AlN (P6₃mc, No. 186), ordered alloy with Ge substituting for 1 of 8 Al atoms, B4 parent lattice, cell formula Al₇GeN₈, cell symmetry P3m1, total charge 0 by RPBE → mean lattice parameter ⟨a⟩ (host-cell basis) 3.175 Å, average lattice constant ⟨c⟩ in terms of the host cell 5.139 Å
Si (Fd-3m), ordered alloy with B on 1 of 16 Si sites, neutral Si15B cell of symmetry F-43m by DFT-r2SCAN → mean lattice parameter ⟨a⟩ (host-cell basis) 5.340 Å, volume change per B atom relative to the pure host -17.4 Å^3
GaN (P6₃mc, No. 186), ordered alloy with Al substituting for 1 of 4 Ga atoms, hexagonal wurtzite, P3m1-symmetric Ga₃AlN₄ cell with no net charge, containing pure Al (0001) atomic layers by DFT-r2SCAN → mean lattice parameter ⟨a⟩ (host-cell basis) 3.166 Å, average lattice constant ⟨c⟩ in terms of the host cell 5.145 Å, volume change per Al atom relative to the pure host -2.0 Å^3
C (Fd-3m, No. 227), ordered alloy with Sn substituting for 1 of 16 C atoms, charge-neutral C₁₅Sn cell with F-43m symmetry by DFT-PBEsol → mean lattice parameter ⟨a⟩ (host-cell basis) 3.802 Å
GaAs (F-43m, No. 216), ordered alloy with Y substituting for 1 of 8 Ga atoms, charge-neutral Ga₇YAs₈ cell with F-43m symmetry by DFT-r2SCAN → mean lattice parameter ⟨a⟩ (host-cell basis) 5.791 Å, volume change per Y atom relative to the pure host 23.8 Å^3
Ge (Fd-3m), ordered alloy with Mg on 1 of 16 Ge sites, neutral Ge15Mg cell of symmetry F-43m by DFT-r2SCAN → mean lattice parameter ⟨a⟩ (host-cell basis) 5.734 Å, volume change per Mg atom relative to the pure host 9.9 Å^3
InP (F-43m, No. 216), ordered alloy with Sc substituting for 1 of 8 In atoms, charge-neutral In₇ScP₈ cell with F-43m symmetry by DFT-PBEsol → mean lattice parameter ⟨a⟩ (host-cell basis) 5.882 Å